Calculated properties

Formula & Symmetry & System & Functional & Remark & Result \\
\hline
triclinic ordered GeSe$_{0.25}$S$_{0.75}$ & No. 2 & P$_{\mathrm{i}}$ defect, atomically ordered alloy & r2SCAN+rVV10 with HSE06 band edges & a lower state may be missing; a further charge may be stable & q$_{min}$ (lowest stable charge state) -1 e \\
single W adatom on F-terminated Si(111) (one F per surface Si atom) & - & - & rev-vdW-DF2 & the same calculation in r2SCAN+rVV10 missed its lab check on metal adatoms; the adatom is metastable, as it's lower once it enters or rearranges the surface; an idealized termination & adsorption energy referenced to the isolated gas-phase atom (negative if bound) -4.118 eV \\